Calculated properties

We ran DFT-r2SCAN on Hf11Nb5N16 (I4mm) and found that its formation energy is -1.7 eV/atom. We ran r²SCAN+rVV10 on MgZn4Te5 (I-4) and found that its shear modulus G is 22 GPa and its Young's modulus is 57 GPa.